Simulation summary

HSE06 on r²SCAN+rVV10 geometries predicts that a free-standing (010) film of 5 cation layers cut from non-polar orthorhombic (Pbcn) Hf0.5Zr0.5O2 (indexed on a 4.9 × 5.7 × 5.2 Å cell, Hf and Zr in alternate planes, bare) (remark: this method missed its lab check; the k-mesh can miss a band edge) has an E_vac − E_VBM(bulk) on the side with the higher vacuum level of 8.71 eV and a bulk-referenced ionization potential on the side with the lower vacuum level of 8.48 eV. HSE06 on r²SCAN+rVV10 geometries gives a vacuum-separated HfO2 (101) slab containing 4 cation planes and constructed from the tetragonal structure (space group P42/nmc) (orientation given in the axes of a 3.6 × 3.6 × 5.2 Å cell, both faces clean) (remark: this method missed its lab check; the k-mesh can miss a band edge) an average bulk-referenced IP of the two surfaces of 8.36 eV.